{"compound": "Nb2B3", "space_group": "Cmcm", "method": "DFT (r2SCAN)", "magnetic moment [Bohr magnetons per atom]": 0.00}
{"compound": "SrIn2I8", "space_group": "C2/m", "method": "r²SCAN+rVV10", "mean atomic volume [Å³ per atom]": 45.1}
{"compound": "GaAl3N4", "space_group": "Pm", "method": "Slack's formula on r²SCAN's elastic constants", "Slack-model lattice thermal conductivity κL at room temperature [W/m-K]": 41.8}
{"compound": "V3Cr2", "space_group": "I4/mmm", "system": "(110) surface", "method": "DFT (r2SCAN)", "workfunction [eV]": 4.67}
{"compound": "AlPS4", "space_group": "P-42c", "method": "hybrid DFT (HSE06)", "calculated band gap [eV]": 3.73}
{"compound": "Ag2PbGeS4", "space_group": "Ama2", "method": "DFT (r2SCAN)", "mean atomic volume [Å³ per atom]": 22.8}
{"compound": "orthorhombic MgGeN2", "space_group": "Pna2_1", "method": "the RPA on formation and cohesion (on r²SCAN's orbitals)", "ΔEf^RPA [eV/atom]": -0.71, "RPA cohesive energy [eV/atom]": 4.41}
{"compound": "Li5TlCl8", "space_group": "Cmmm", "method": "G0W0 with spin-orbit coupling", "calculated band gap [eV]": 4.83}
{"compound": "BaRu6Rh6Si6", "space_group": "R-3m", "system": "no spin", "method": "DFT (r2SCAN)", "bulk modulus B [GPa]": 174}
{"compound": "sigma-Ni2P2O7", "method": "r²SCAN+U+rVV10", "largest local moment [Bohr magnetons]": 1.73, "spontaneous magnetization [T]": 0.00, "energy by which FM order is favored over the best competing order [meV per magnetic atom]": -3}
{"compound": "MnPt4Cu3", "space_group": "I4/mmm", "method": "DFT (r2SCAN)", "largest local moment [Bohr magnetons]": 3.95, "spontaneous magnetization [T]": 0.00, "modulus of the electron spin polarization P(EF) [%]": 0.00, "energy by which FM order is favored over the best competing order [meV per magnetic atom]": -68}
{"compound": "MgFeGaO4", "space_group": "P4_122", "method": "r²SCAN+U", "formation enthalpy [eV/atom]": -2.29}
{"compound": "MgRh2Sb", "space_group": "Fm-3m", "system": "(221) surface", "method": "DFT (r2SCAN)", "workfunction [eV]": 4.01}
{"compound": "Rb2PtTe2", "space_group": "Immm", "method": "r²SCAN+rVV10", "shear modulus [GPa]": 10, "tensile modulus [GPa]": 27}
{"compound": "MoMnP", "space_group": "Pnma", "system": "(012) surface", "method": "DFT (r2SCAN)", "surface energy γ [J/m2]": 1.82}
{"compound": "xanthiosite (Ni3(AsO4)2)", "system": "double counting: following, bands: r2scan, kelvin: 600", "method": "r²SCAN+DMFT at 600 K, paramagnetic", "DMFT band gap in the paramagnetic phase [eV]": 4.3, "largest long-lived local moment along one axis in paramagnetic DMFT [Bohr magnetons]": 1.89, "largest DMFT instantaneous local moment m_inst along the spin quantisation axis [Bohr magnetons]": 1.92}